Simulation summary

Q: What does DFT (r2SCAN) give for BiO$_{3}$Sr [R3] (at T = 300 K)?
A: The cubic forces at classical thermal displacements percent of harmonic is 16, the four phonon percent of heat carrying phonons scattering is 8 and the tunnelling percent of conductivity is 18.